Within HSE, NiPtO4 (P-3m1, trigonal) (superlattice period 4 + 4) is found to have a calculated E_g of 1.28 eV.
Within HSE, ordered CdSe0.25Te0.75 (P3m1, trigonal) is found to have a calculated E_g of 1.20 eV.
HfZrCuAgSn4 (Pm, monoclinic) (superlattice period 2 + 2) was studied in MVS, where its calculated E_g equals 0.00 eV.
Within MS2, Sc4Ag2MgCu (Amm2) (1 + 1 superlattice) is found to have a calculated E_g of 0.00 eV.